DFT results

r2SCAN run on Bi3Te4, I(Te) center (6-fold site) in a sheet, 6.25% I substitution finished: thickness between the outermost atoms = 10.89 Å, doped-site bond distance d_avg, averaged over the 6 nearest neighbours = 3.391 Å, relative change in area per atom = 1.556 %
r2SCAN run on NaGaAs in C2/m, neutral Na vacancy, 36-atom cell (remark: doubtful) finished: net spin magnetic moment per cell = 0.000 μ_B, maximum atom-resolved spin moment = 0.000 μ_B
BEEF-vdW run on Hf2Zr2V3Fe3W2 in R3m (remark: doubtful: it includes the strain energy of another functional's geometry) finished: energy relative to the composition-weighted average of Zr4V3Fe3W2 and Hf4V3Fe3W2 in their R-3m forms = 0.247 meV/atom
r2SCAN+SOC run on KPrS2 in R-3m finished: maximum atom-resolved spin moment = 1.842 μ_B, maximum absolute local orbital moment = 0.385 μ_B